First-principles data

* La2Y2GePTe2 in P2/m: HSE06 hybrid DFT calculated energy gap 0.00 eV